DFT results

Al1 As2 Ga3 Sb2 (C2), neutral Al antisite on the Sb site (Al_Sb), 48-atom cell, from the pure elements by r²SCAN+D3(BJ) (remark: doubtful: it includes the strain energy of another functional's geometry) -> formation energy 2.2 eV
O1 Sb1 Y1 Zn1 (P4/nmm), neutral Y vacancy (V_Y), 32-atom cell, from the pure elements by DFT (PBEsol) -> formation energy 4.6 eV
As8 Ga9 N1 (P31m), neutral interstitial H (H_i), 36-atom cell, from the pure elements by hybrid DFT (HSE06) (remark: doubtful: it includes the strain energy of another functional's geometry) -> formation energy 0.6 eV
Ge2 Si6 Ta1 Ti3 (C222), neutral Ge vacancy (V_Ge), 24-atom cell, from the pure elements by hybrid DFT (HSE06) (remark: doubtful: it includes the strain energy of another functional's geometry) -> formation energy 2.3 eV
Al3 As1 Ga1 P3 (Pm), neutral As vacancy (V_As), 32-atom cell, from the pure elements by revTPSS (remark: doubtful: it includes the strain energy of another functional's geometry) -> formation energy 3.5 eV
Co2 Ni1 Si2 Ti1 (Pmn21), neutral Co vacancy (V_Co) (4-fold site), 24-atom cell, from the pure elements by DFT (PBEsol) -> formation energy 1.4 eV
Ni7 P4 Sc3 (C2/m), neutral Ni vacancy (V_Ni) (site 1 of 4), 28-atom cell, from the pure elements by PET-OMat-S (machine-learned potential) -> formation energy 1.4 eV
KYIn2Cl6 (R3), neutral Cl vacancy (site 1 of 2), 30-atom cell, from the pure elements by DFT (r2SCAN) -> formation energy 4.2 eV